Simulation summary

[DFT-PBEsol] niobium(II) oxide (NbO) [#221]: electronic DOS in a window of about ±0.4 eV centered on the Fermi energy = 0.387 states/eV per atom
[DFT-PBE] ordered Hf0.5Zr0.5O2 [#119], (100)-oriented surface, 6.0 Å film: E_vac − E_CBM = 2.76 eV
[DFT-r2SCAN] ThAgPO [#129], (100)-oriented surface, 5.9 Å film: avg. NN distance rNN = 2.411 Å, film thickness (nucleus to nucleus) = 4.430 Å, minimum interatomic distance = 2.196 Å
[DFT-PBEsol] α-quartz silicon(IV) oxide, (0001)-oriented surface, 12.7 Å film: avg. NN distance rNN = 1.601 Å, film thickness (nucleus to nucleus) = 11.82 Å, minimum interatomic distance = 1.520 Å
[AM05] Cd3SSeTe [#8], (010)-oriented surface, 6.5 Å film: calculated band-gap energy = 1.75 eV
[DFT (LDA)] AgAl [#166], (10-11)-oriented surface, 7.7 Å film (remark: doubtful: it includes the strain energy of another functional's geometry): specific surface energy = 1.11 J/m²
[revPBE] Sn3S5Se, nanosheet (remark: doubtful): E_vac − E_CBM = 5.06 eV
[SevenNet-0 (machine-learned potential)] Ta2NbSi6 [#21]: modulus of rigidity (Hill average) = 63.69 GPa, Young's modulus E in the Hill approximation = 169.8 GPa
[DFT-PBEsol] Pt3PdSi4 [#26]: electronic DOS in a window of about ±0.4 eV centered on the Fermi energy = 0.251 states/eV per atom
[PBE+D3(BJ)] TaWMo2Se8 [Pmm2], neutral Se vacancy (next to 2 Mo and 1 Ta), 24-atom cell: electronic DOS in a window of about ±0.4 eV centered on the Fermi energy = 0.233 states/eV per atom
[DFT-PBE] ordered AgAl0.5Ga0.5Te2 [#82]: heat of formation = -0.32 eV per atom
[SevenNet-0 (machine-learned potential)] CoNiSi4 [#166], neutral Si antisite on the Ni site (Si(Ni)), 24-atom cell, from the pure elements: formation enthalpy = 2.28 eV
[r²SCAN+D3(BJ)] ordered MoS1.5Te0.25Se0.25 [#8]: unit-cell parameter a = 25.97 Å, unit cell dimension b = 3.227 Å, lattice parameter c = 5.582 Å
[DFT-r2SCAN] TaWSi4 [C2/m], (100) surface, 16.0 Å film: electron work function = 4.34 eV
[DFT-r2SCAN] ordered In0.2Ga0.6Al0.2P [#160], neutral Ga vacancy (V(Ga)) (site 1 of 3), 40-atom cell (remark: doubtful: the moment doesn't fit the electron count, so bands are partly filled on this k-mesh): calculated largest gap near EF = 1.217 eV, calculated HOMO-LUMO energy gap ΔEHL = 0.000 eV
[DFT-PBEsol] Nb5C2N3 [#187], neutral Nb vacancy (V(Nb)) (next to 6 C), 40-atom cell: mean outward NN displacement Δr around the defect = 0.120 Å, max. displacement of host atoms = 0.138 Å
[DFT-PBEsol] ordered Si0.5Ge2.5N4 [#82], neutral Si antisite on the Ge site (Si(Ge)) (site 2 of 2), 28-atom cell, from the pure elements: formation enthalpy = -2.44 eV
[DFT-PBE] Hf2ZrCN2 [#44], neutral N antisite on the C site (N(C)), 30-atom cell: electronic DOS in a window of about ±0.4 eV centered on the Fermi energy = 0.264 states/eV per atom
[SevenNet-l3i5 (machine-learned potential)] Ga2AlPAs2 [#8]: atomic volume = 22.6 Å^3/atom
[DFT-PBEsol] GaAlNAs [#156], (11-20)-oriented surface, 7.0 Å film: specific surface energy = 0.11 J/m²
[MACE-MPA-0+D3(BJ) (machine-learned potential)] CaSbAsO6 [#149]: shear sound speed (polycrystalline) = 3.563 km/s, ΘD (elastic) = 508.1 K
[DFT (LDA)] wurtzite gallium monoarsenide, (10-10)-oriented surface, 13.9 Å film (remark: doubtful: it includes the strain energy of another functional's geometry): specific surface energy = 0.69 J/m² [experimental value: GaAs (F-43m): surface energy = 0.73 J/m² (single crystal, (110) face, indentation bend fracture)]
[DFT-PBE] InAl2N3 [#36]: unit-cell parameter a = 9.833 Å, unit cell dimension b = 5.654 Å, lattice parameter c = 5.248 Å
[DFT (LDA)] rutile hafnium dioxide, (001)-oriented surface, 8.0 Å film (remark: doubtful: it includes the strain energy of another functional's geometry): specific surface energy = 2.52 J/m²